Calculations on the (11-1) face of vendidaite (Al2(SO4)(OH)3Cl·6H2O) (O (out of OH2) termination above H, 2 H (out of OH2) and H) with r²SCAN+rVV10 yield a calculated gap at face of 5.32 eV.